Computed values

At the r2SCAN on HSE06 geometries level, Ga on Al's site next to interstitial Cu in α-Al2O3 in R-3c (charge +2, spin 1/2, about C1 symmetry, nucleus: O with 1 Cu at 1.90 Å, 3 Al at 1.90 to 2.09 Å and 1 Ga at 2.17 Å, 1.9 Å from the atom with the most spin) (remark: in a test radical the isotropic part was over 25% off the all-electron value) shows an isotropic ¹⁷O hyperfine coupling a of -42.6 MHz and an axial ¹⁷O hyperfine coupling b (A∥ = a + 2b) of -20.1 MHz.
According to DD-PBE0 on HSE06 geometries, Si on Y's site next to a vacancy of O in cubic Y2O3 in Ia-3 (charge 0, spin 1/2, on the Y site with 6 O at a mean 2.28 Å, about C1 symmetry, nucleus: O with 1 Si at 1.69 Å and 3 Y at 2.42 to 2.47 Å, 1.69 Å from the atom with the most spin) (remark: this charge is never the stable one) has an isotropic ¹⁷O hyperfine coupling a of -5.21 MHz, an axial ¹⁷O hyperfine coupling b (A∥ = a + 2b) of -7.35 MHz, a quadrupole coupling eQVzz/h of ¹⁷O of -2.67 MHz and a net spin on the atom (in its Voronoi cell) of 0.048 electrons.
According to HSE06, an aluminum–germanium defect pair (Al_Zr–Ge_Zr) in monoclinic zirconium oxide (charge 0, spin 1/2, about C1 symmetry, nucleus: O with 1 Al at 1.93 Å and 1 Zr at 2.21 Å, with the most spin) (remark: a lower, rearranged state exists) has an isotropic ¹⁷O hyperfine coupling a of -52.4 MHz, an axial ¹⁷O hyperfine coupling b (A∥ = a + 2b) of -124 MHz, a quadrupole coupling eQVzz/h of ¹⁷O of -14.0 MHz, a field-gradient asymmetry η of 0.44, a net spin on the atom (in its Voronoi cell) of 0.820 electrons and a net s spin on the atom (in its PAW sphere) of 0.013 electrons.
According to HSE06, ruthenium incorporated on the germanium sublattice (Ru_Ge) in rutile germanium oxide in No. 136 (charge 0, spin 1, about D2h symmetry, nucleus: O with 3 Ge at 1.87 to 1.92 Å, 3.46 Å from the atom with the most spin, mean of 4 alike) has an isotropic ¹⁷O hyperfine coupling a of -1.34 MHz, an axial ¹⁷O hyperfine coupling b (A∥ = a + 2b) of -0.33 MHz, a quadrupole coupling eQVzz/h of ¹⁷O of 8.00 MHz, a field-gradient asymmetry η of 0.03, a net spin on the atom (in its Voronoi cell) of 0.002 electrons and a net p spin on the atom (in its PAW sphere) of 0.001 electrons.
At the HSE06 level, a silicon–tantalum defect pair (Si_Hf–Ta_Hf) in baddeleyite-type hafnium dioxide (charge 0, spin 1/2, about C1 symmetry, nucleus: O with 3 Hf at 2.06 to 2.14 Å, 2.72 Å from the atom with the most spin) shows an isotropic ¹⁷O hyperfine coupling a of -33.0 MHz, an axial ¹⁷O hyperfine coupling b (A∥ = a + 2b) of -3.30 MHz, a quadrupole coupling eQVzz/h of ¹⁷O of -0.87 MHz, a field-gradient asymmetry η of 0.49, a net spin on the atom (in its Voronoi cell) of 0.039 electrons and a net s spin on the atom (in its PAW sphere) of 0.004 electrons.
At the PBEsol on HSE06 geometries level, gold incorporated on the tin sublattice (Au_Sn) in rutile stannic oxide in No. 136 (charge -1, spin 1, about D2h symmetry, nucleus: O with 2 Sn at 2.02 Å and 1 Au at 2.13 Å, 2.13 Å from the atom with the most spin, mean of 2 alike) (remark: the ground state is unsure) shows an isotropic ¹⁷O hyperfine coupling a of -61.7 MHz, an axial ¹⁷O hyperfine coupling b (A∥ = a + 2b) of -9.21 MHz, a quadrupole coupling eQVzz/h of ¹⁷O of 7.70 MHz and a net spin on the atom (in its Voronoi cell) of 0.124 electrons.
According to PBEsol on HSE06 geometries, a lanthanum–nitrogen defect pair (La_Zr–N_O) in zircon (ZrSiO4) (charge 0, spin 1, about Cs symmetry, nucleus: O with 1 Si at 1.61 Å, 1 Zr at 2.16 Å and 1 La at 2.34 Å, 2.76 Å from the atom with the most spin) (remark: the ground state is unsure) has an isotropic ¹⁷O hyperfine coupling a of -0.43 MHz, an axial ¹⁷O hyperfine coupling b (A∥ = a + 2b) of -1.33 MHz, a quadrupole coupling eQVzz/h of ¹⁷O of -2.71 MHz and a net spin on the atom (in its Voronoi cell) of 0.020 electrons.
According to r2SCAN on HSE06 geometries, B on Mg's site next to Sc on Mg's site in MgO in Fm-3m (charge -1, spin 1/2, about Cs symmetry, nucleus: O with 5 Mg at 1.96 to 2.06 Å, 2.73 Å from the atom with the most spin, mean of 2 alike) (remark: in a test radical the isotropic part was over 25% off the all-electron value) has an isotropic ¹⁷O hyperfine coupling a of -40.8 MHz and an axial ¹⁷O hyperfine coupling b (A∥ = a + 2b) of -4.73 MHz.
At the HSE06 level, a nitrogen–silicon defect pair (N_O–Si_Hf) in HZO in No. 7 (polar orthorhombic phase, Hf and Zr in alternate (001) planes, charge +2, spin 1/2, on the O site with 2 Hf and 2 Zr at a mean 2.19 Å, about C1 symmetry, nucleus: O with 1 Hf at 2.05 Å and 2 Zr at 2.05 to 2.13 Å, 2.87 Å from the atom with the most spin) shows an isotropic ¹⁷O hyperfine coupling a of -3.22 MHz, an axial ¹⁷O hyperfine coupling b (A∥ = a + 2b) of -1.25 MHz, a quadrupole coupling eQVzz/h of ¹⁷O of 1.16 MHz, a field-gradient asymmetry η of 0.88, a net spin on the atom (in its Voronoi cell) of 0.006 electrons and a net p spin on the atom (in its PAW sphere) of 0.005 electrons.
According to r2SCAN on HSE06 geometries, a carbon–sodium defect pair (C_Si–Na_i) in α-quartz silicon dioxide (charge 0, spin 1/2, about C1 symmetry, nucleus: O with 1 C at 1.38 Å, 1 Si at 1.65 Å and 1 Na at 2.28 Å, 1.38 Å from the atom with the most spin) (remark: in a test radical the isotropic part was over 25% off the all-electron value) has an isotropic ¹⁷O hyperfine coupling a of -20.0 MHz and an axial ¹⁷O hyperfine coupling b (A∥ = a + 2b) of -15.4 MHz.
At the HSE06 level, a lithium–vacancy defect pair (Li_Zn–V_O) in wurtzite zinc(II) oxide (charge 0, spin 1/2, about Cs symmetry, nucleus: O with 4 Zn at 1.94 to 1.99 Å, 1.94 Å from the atom with the most spin, mean of 2 alike, the higher in isotropic coupling's size of 2 such) (remark: this charge is never the stable one) shows an isotropic ¹⁷O hyperfine coupling a of -26.2 MHz, an axial ¹⁷O hyperfine coupling b (A∥ = a + 2b) of -5.14 MHz, a quadrupole coupling eQVzz/h of ¹⁷O of -0.72 MHz, a field-gradient asymmetry η of 0.16, a net spin on the atom (in its Voronoi cell) of 0.034 electrons and a net s spin on the atom (in its PAW sphere) of 0.003 electrons.
According to DD-PBE0 on HSE06 geometries, titanium incorporated on the hafnium sublattice (Ti_Hf) in zircon-type hafnium orthosilicate (charge +1, spin 1/2, about C1 symmetry, nucleus: O with 1 Si at 1.67 Å and 1 Hf at 2.13 Å, with the most spin) has an isotropic ¹⁷O hyperfine coupling a of -52.3 MHz, an axial ¹⁷O hyperfine coupling b (A∥ = a + 2b) of -108 MHz, a quadrupole coupling eQVzz/h of ¹⁷O of -11.8 MHz and a net spin on the atom (in its Voronoi cell) of 0.684 electrons.
According to DD-PBE0 on HSE06 geometries, a fluorine–zinc defect pair (F_O–Zn_In) in bixbyite indium sesquioxide in No. 206 (charge +1, spin 1/2, on the In site with 6 O at a mean 2.19 Å, about C1 symmetry, nucleus: O with 1 Zn at 2.06 Å and 3 In at 2.22 to 2.38 Å, with the most spin) has an isotropic ¹⁷O hyperfine coupling a of -44.8 MHz, an axial ¹⁷O hyperfine coupling b (A∥ = a + 2b) of -69.1 MHz, a quadrupole coupling eQVzz/h of ¹⁷O of -8.03 MHz and a net spin on the atom (in its Voronoi cell) of 0.437 electrons.
According to DD-PBE0 on HSE06 geometries, W on In's site next to a vacancy of Ga in InGaZnO4 in P2/m (Ga and Zn ordered in rows, charge -1, spin 1/2, on the In site with 6 O at a mean 2.19 Å, about C1 symmetry, nucleus: O with 1 W at 2.00 Å, 1 Ga at 2.09 Å and 2 In at 2.27 to 2.31 Å, 2.0 Å from the atom with the most spin) (remark: sensitive to the k-mesh) has an isotropic ¹⁷O hyperfine coupling a of -0.11 MHz, an axial ¹⁷O hyperfine coupling b (A∥ = a + 2b) of -5.82 MHz and a net spin on the atom (in its Voronoi cell) of 0.045 electrons.
At the PBEsol on HSE06 geometries level, platinum incorporated on the titanium sublattice (Pt_Ti) in rutile titania (charge -1, spin 1/2, about D2h symmetry, nucleus: O with 2 Ti at 1.91 to 1.95 Å and 1 Pt at 2.02 Å, 2.02 Å from the atom with the most spin, mean of 4 alike) shows an isotropic ¹⁷O hyperfine coupling a of -10.7 MHz, an axial ¹⁷O hyperfine coupling b (A∥ = a + 2b) of -1.12 MHz, a quadrupole coupling eQVzz/h of ¹⁷O of -6.04 MHz and a net spin on the atom (in its Voronoi cell) of 0.008 electrons.
At the r2SCAN on HSE06 geometries level, a beryllium–tin defect pair (Be_Ga–Sn_Ga) in β-gallia (charge +1, spin 1/2, on the Ga site with 4 O at a mean 1.84 Å and the Ga site with 6 O at a mean 2.00 Å, about Cs symmetry, nucleus: O with 1 Be at 1.59 Å and 2 Ga at 1.83 to 1.94 Å, 2.68 Å from the atom with the most spin, mean of 2 alike) (remark: in a test radical the isotropic part was over 25% off the all-electron value) shows an isotropic ¹⁷O hyperfine coupling a of -5.81 MHz and an axial ¹⁷O hyperfine coupling b (A∥ = a + 2b) of -7.57 MHz.
According to PBEsol on HSE06 geometries, a hafnium–zirconium defect pair (Hf_La–Zr_La) in hexagonal lanthanum(III) oxide in No. 164 (charge +1, spin 1/2, about Cs symmetry, nucleus: O with 1 Zr at 2.05 Å and 3 La at 2.44 to 2.80 Å, part of the defect, 2.05 Å from the atom with the most spin) (remark: this charge is never the stable one) has an isotropic ¹⁷O hyperfine coupling a of -9.34 MHz, an axial ¹⁷O hyperfine coupling b (A∥ = a + 2b) of -1.40 MHz, a quadrupole coupling eQVzz/h of ¹⁷O of 0.81 MHz and a net spin on the atom (in its Voronoi cell) of 0.015 electrons.